Crystal	Space group	Functional	Result
digallium pentatelluride (Ga2Te5)	No. 12	r2SCAN+rVV10	formation energy per atom -0.3 eV/atom
Ti2HfO6	No. 12	r2SCAN+U	computed electronic band gap 3.6 eV
GaMnGe	No. 71	DFT-r2SCAN	formation energy per atom 0.1 eV/atom
CdAg2SiTe2Se2	No. 5	DFT-HSE06	computed electronic band gap 1.3 eV